Computed values

C8H18N2NiP2S2 [P21/c] by r²SCAN+rVV10 shifted to the HSE06 gap → n (λ = 589 nm, E at 46° to c) 1.75, refractive index for 589 nm light polarised parallel to the b-axis 1.75, refractive index at 589 nm in a direction 24° from the a axis 1.98